Computed values

Formula	Symmetry	Case	Method	Remark	Result
SnTe2	P-3m1	-	rVV10	-	lowest optical phonon at the zone centre (negative if imaginary) 92.23 cm⁻¹
Ga2AlNP2	I-4m2	+3% uniaxial strain along [001], other dimensions held	DFT (PBEsol)	-	computed band gap 0.40 eV
FLaS	P63/mmc	-	DFT (PBEsol)	-	static dielectric constant 20.3
ZnSbP	P3m1	on the lattice of HgSbP	optB88-vdW	-	density of states within about 0.2 eV of the Fermi level 0.093 states/eV per atom
W4TiC5	Amm2	-	vdW-DF2	-	volume 11.2 Å³/atom
CaLaZn4	F-43m	-	DFT (PBEsol)	without LO-TO splitting	highest zone-center phonon 180 cm-1
Sb2V	I4/mcm	-3% biaxial strain in (110), no Poisson relaxation	WC	-	computed band gap 0.00 eV
ordered Sn0.5Ge0.5O	P4/nmm	ε_[100] = +1%, uniaxial	HISS	-	computed smallest direct gap 2.969 eV
NiCuIn4	P4/mmm	at 6 GPa	hybrid DFT (HSE06)	-	lowest optical phonon at the zone centre (negative if imaginary) 83.08 cm⁻¹
MoS6TaZr	P3m1	-	rVV10	-	volume 20.3 Å³/atom
MoS3SeTi	P3m1	ε_[11-20] = +1.5%, uniaxial	vdW-DF-cx	-	computed band gap 0.00 eV
Mg3ZnSe4	P-43m	at 10 GPa	DFT (r2SCAN)	without LO-TO splitting	highest zone-center phonon 365 cm-1
AuI2K	C2/m	using the TlAuI2 cell parameters	WC	-	computed band gap 2.24 eV
layered antiperovskite Br3Li7O2	I4/mmm	-	PET-OMat-S (machine-learned potential)	without LO-TO splitting	highest zone-center phonon 569 cm-1
Au2BaGa2Mg	P-3m1	-	MGGAC	-	computed band gap 0.00 eV
Hf2SnPtSe8	P2/m	-1.2% uniaxial strain along [100]	rVV10	-	lowest optical phonon at the zone centre (negative if imaginary) -61.52 cm⁻¹
chalcopyrite BeN2Si	I-42d	(110) plane strained biaxially by -1%	DFT (PBEsol)	-	energy relative to the unstrained cell 3.114 meV/atom; mean in-plane stress, positive in tension -5.874 GPa
N3NbTaV	P3	-	PET-OMat-S (machine-learned potential)	-	formation energy -1.03 eV/atom
BaPd2Sb	R-3m	-	PET-OMAD-S (machine-learned potential)	without LO-TO splitting	highest zone-center phonon 182 cm-1
HfZrS3Se	Pm	-	r²SCAN+D3(BJ)	without LO-TO splitting	highest zone-center phonon 320 cm-1
ordered Ba1.5Ca0.5Mg	P4/mmm	-	rVV10+U	-	density of states within about 0.4 eV of the Fermi level 1.161 states/eV per atom
CoNbSi	F-43m	-	DFT (PBEsol)	-	lowest optical phonon at the zone centre (negative if imaginary) 292.8 cm⁻¹; birefringence (extraordinary less ordinary index) 0.000
B4CO4	I-4	-	PET-OMAD-S (machine-learned potential)	-	volume 6.7 Å³/atom
IrNiSb	P4/nmm	-	DFT (PBEsol)	-	volume 15.3 Å³/atom